Computed values

[DFT (LDA)] Y2IrNi3As4 (P-4m2), Pb incorporated on the As sublattice (site 1 of 3), 1-in-16 replacement: density of states N(E) averaged over approximately EF ± 0.4 eV = 0.522 states/eV per atom
[optPBE-vdW] Cu3Al4 (R-3m), Sn incorporated on the Al sublattice (next to 6 Al and 6 Cu), dopant: Sn, 2.78%: density of states N(E) averaged over approximately EF ± 0.4 eV = 0.325 states/eV per atom
[AM05] Sc5SiSeS3 (Cm): density of states N(E) averaged over approximately EF ± 0.4 eV = 0.442 states/eV per atom
[DFT-PBEsol] LaScNi2Sn2 (P-3m1): density of states N(E) averaged over approximately EF ± 0.4 eV = 0.621 states/eV per atom, polycrystalline shear modulus in the Voigt-Reuss-Hill approximation = 48.43 GPa, VRH Young's modulus = 124.3 GPa, elastic constant C11 = 183.7 GPa, elastic constant C12 = 89.63 GPa, elastic constant C13 = 50.41 GPa
[DFT-r2SCAN] HfTiAs (I4/mmm): density of states N(E) averaged over approximately EF ± 0.4 eV = 0.511 states/eV per atom, polycrystalline shear modulus in the Voigt-Reuss-Hill approximation = 76.48 GPa, VRH Young's modulus = 196.4 GPa, elastic constant C11 = 221.0 GPa, elastic constant C12 = 131.8 GPa, elastic constant C13 = 94.88 GPa
[BEEF-vdW] WMo2CrN4 (P-6m2), neutral W-site vacancy, supercell size: 32 atoms: density of states N(E) averaged over approximately EF ± 0.4 eV = 0.529 states/eV per atom
[HISS] ScPd2Ni (P4/mmm), neutral Sc-site vacancy, supercell size: 32 atoms (remark: doubtful: the cells may be in different spin or electronic states, so their differences needn't come from the stated change): density of states N(E) averaged over approximately EF ± 0.4 eV = 0.176 states/eV per atom, spin polarization near the Fermi level = -16.94 %, total magnetic moment per cell = 7.573 Bohr magnetons, maximum site-projected spin moment = 0.983 Bohr magnetons
[DFT-r2SCAN] Sc3Sb2S (P-3m1): density of states N(E) averaged over approximately EF ± 0.4 eV = 0.346 states/eV per atom
[DFT-HSE06] Ti3IrO (Cmcm): density of states N(E) averaged over approximately EF ± 0.4 eV = 0.456 states/eV per atom
[optB86b-vdW] NbNi2Al5 (C2/m), Co incorporated on the Ni sublattice, 1-in-8 replacement: density of states N(E) averaged over approximately EF ± 0.4 eV = 0.318 states/eV per atom
[DFT-r2SCAN] Ti3Sn (Pm-3n): density of states N(E) averaged over approximately EF ± 0.4 eV = 1.434 states/eV per atom
[r2SCAN+rVV10] Rh4Ni (I4/mmm), neutral Rh-site vacancy (next to 4 Ni and 8 Rh), supercell size: 25 atoms: density of states N(E) averaged over approximately EF ± 0.4 eV = 1.449 states/eV per atom
[HSE12s] Ta2Nb3Te4 (Cm): density of states N(E) averaged over approximately EF ± 0.4 eV = 0.453 states/eV per atom
[DFT-PBEsol] Pt3Pd2Ga (C2/m): density of states N(E) averaged over approximately EF ± 0.4 eV = 0.930 states/eV per atom, polycrystalline shear modulus in the Voigt-Reuss-Hill approximation = 59.53 GPa, VRH Young's modulus = 164.5 GPa, Voigt-Reuss-Hill Poisson ratio ν_VRH = 0.381, longitudinal wave velocity of the polycrystalline aggregate = 4.359 km/s, transverse acoustic velocity vT in polycrystalline form = 1.909 km/s
[DFT-HSE06] CaCuBi (P63mc), Sb substituting for Bi, 1 in 8: density of states N(E) averaged over approximately EF ± 0.4 eV = 0.033 states/eV per atom
[DFT-PBEsol] Sc2PBi (P63/mmc) (remark: doubtful: it relaxed to a cell whose proportions differ from the given one's by over 8%): density of states N(E) averaged over approximately EF ± 0.4 eV = 0.620 states/eV per atom